formula, symmetry, theory, remark, enthalpy of formation [eV per atom]
PtAu4Zn4, I4/mmm, vdW-DF3-opt2, doubtful: it includes the strain energy of another functional's geometry, -0.21